DFT results

1. antiperovskite Ni$_{3}$InN, structure optimized with r2SCAN: r²SCAN with spin–orbit coupling + Boltzmann transport with a constant mean free path (remark: the same calculation in r2SCAN missed its lab check) ordinary weak-field Hall coefficient at 295 K (negative if electron-like) 6.77 ×10⁻¹⁰ m³/C
2. Ni3Ti-type ZrPt$_{3}$, structure optimized with r2SCAN: PBEsol + Boltzmann transport with a constant mean free path (remark: the same calculation in r2SCAN missed its lab check; a component's sign depends on the scattering that is assumed; so anisotropic that a polycrystal's value can lie far from the mean) ordinary weak-field Hall coefficient at 295 K (negative if electron-like) (field along a) -10.5 ×10⁻¹⁰ m³/C, ordinary weak-field Hall coefficient at 295 K (negative if electron-like) (field along c) 36.0 ×10⁻¹⁰ m³/C, ordinary weak-field Hall coefficient at 295 K (negative if electron-like) (averaged over directions) 5.00 ×10⁻¹⁰ m³/C
3. Cu$_{2}$HfIn in #225, structure optimized with r2SCAN: r²SCAN with spin–orbit coupling + Boltzmann transport with a constant relaxation time (remark: the same calculation in r2SCAN missed its lab check on Hall coefficients for a constant mean free path) ordinary weak-field Hall coefficient at 295 K (negative if electron-like) -2.45 ×10⁻¹⁰ m³/C
4. pyrite CuS$_{2}$, structure optimized with r2SCAN: PBEsol + Boltzmann transport with a constant relaxation time (remark: the same calculation in r2SCAN missed its lab check on Hall coefficients for a constant mean free path) ordinary weak-field Hall coefficient at 295 K (negative if electron-like) 2.81 ×10⁻¹⁰ m³/C
5. Zr$_{2}$Au$_{2}$In in #127, structure optimized with r2SCAN: r²SCAN + Boltzmann transport with a constant mean free path (remark: this method missed its lab check; a component's sign depends on the scattering that is assumed; the bands' parts of the mean Hall coefficient nearly cancel, so unequal scattering could change even its sign; so anisotropic that a polycrystal's value can lie far from the mean) ordinary weak-field Hall coefficient at 295 K (negative if electron-like) (field along a) 2.28 ×10⁻¹⁰ m³/C, ordinary weak-field Hall coefficient at 295 K (negative if electron-like) (field along c) -4.66 ×10⁻¹⁰ m³/C, ordinary weak-field Hall coefficient at 295 K (negative if electron-like) (averaged over directions) -0.035 ×10⁻¹⁰ m³/C
6. B2 ScAl, structure optimized with r2SCAN: PBEsol + Boltzmann transport with a constant relaxation time (remark: the same calculation in r2SCAN missed its lab check on Hall coefficients for a constant mean free path) ordinary weak-field Hall coefficient at 295 K (negative if electron-like) -3.35 ×10⁻¹⁰ m³/C
7. NbIr3 in Pm-3m, r2SCAN structure: r²SCAN + Boltzmann transport with a constant relaxation time (remark: this method missed its lab check on Hall coefficients for a constant mean free path) ordinary weak-field Hall coefficient at 295 K (negative if electron-like) 3.28 ×10⁻¹⁰ m³/C
8. KHg$_{2}$ in #74, relaxed using the r2SCAN functional, a the shortest axis and c the longest: PBEsol + Boltzmann transport with a constant mean free path (remark: the same calculation in r2SCAN missed its lab check) ordinary weak-field Hall coefficient at 295 K (negative if electron-like) (field along a) -2.31 ×10⁻¹⁰ m³/C, ordinary weak-field Hall coefficient at 295 K (negative if electron-like) (field along b) -3.09 ×10⁻¹⁰ m³/C, ordinary weak-field Hall coefficient at 295 K (negative if electron-like) (field along c) -1.96 ×10⁻¹⁰ m³/C, ordinary weak-field Hall coefficient at 295 K (negative if electron-like) (averaged over directions) -2.46 ×10⁻¹⁰ m³/C